Simulation summary

AuAsTe in C2/m, #12 was studied in HSE12, where its theoretical band gap equals 0.0 eV. Fe in P6/mmm was studied in DFT-r2SCAN (remark: doubtful: it relaxed to a cell whose proportions differ from the given one's by over 8%), where its magnetic moment equals 2.9 μB per atom. In the lab, Fe (α, bcc, Im-3m) shows a saturation moment per atom of 2.21 μB. RuMo8(110) in I4/mmm, #139 (13.2 Å film) was studied in HISS, where its work function equals 4.9 eV. Na2AlF5 in C2/m was studied in DFT-PBEsol (remark: doubtful: it relaxed to a cell whose proportions differ from the given one's by over 8%), where its volume equals 12 Å³ per atom.